Computed values

InIr2Y2 (space group Immm) by mBEEF => near-Fermi-level density of states (DOS, window half-width ≈ 0.2 eV) 0.677 states/eV per atom
MoCo2VTa2 (space group C2/m) by r2SCAN+rVV10 => near-Fermi-level density of states (DOS, window half-width ≈ 0.2 eV) 1.171 states/eV per atom
InNiCu2 (space group P4/mmm) by r2SCAN meta-GGA => near-Fermi-level density of states (DOS, window half-width ≈ 0.2 eV) 0.462 states/eV per atom, average Fermi velocity 6.198 10⁵ m/s
Ta3Mg (space group P4/mmm) by WC => near-Fermi-level density of states (DOS, window half-width ≈ 0.2 eV) 0.776 states/eV per atom, average Fermi velocity 3.904 10⁵ m/s